DFT results

When IBr3Cl2 (C2/c, #15) is calculated with DFT (r2SCAN), the main component Vzz of the chlorine EFG tensor is 44.30 10²¹ V/m², the chlorine quadrupole asymmetry parameter is 0.04, the pure quadrupole resonance frequency of ³⁵Cl is 43.77 MHz and the ³⁵Cl quadrupolar coupling constant CQ is 87.51 MHz.
When ICl2F (P6122, #178) is calculated with DFT (r2SCAN), the main component Vzz of the chlorine EFG tensor is 33.84 10²¹ V/m², the chlorine quadrupole asymmetry parameter is 0.22, the pure quadrupole resonance frequency of ³⁵Cl is 33.69 MHz and the ³⁵Cl quadrupolar coupling constant CQ is 66.86 MHz.